DFT results

MoWC in P21/c, monoclinic; PET-MAD-S 1.6 (machine-learned potential) (remark: without LO-TO splitting); highest optical phonon frequency at Γ: 687 cm-1
CdZnCl4 in C2/m, sheet, 2 layers; HSE06@PBE; valence band maximum below the vacuum level: 8.8 eV
NbPSe in C2/m, monoclinic; r²SCAN; density of states N(E) averaged over approximately E_F ± 0.4 eV: 0.438 states/eV per atom
CrMo3N4 in P-6m2, hexagonal, substitutional O on the N site (next to 6 Mo), 1 in 16; r²SCAN (remark: doubtful); substitutional energy: -0.7 eV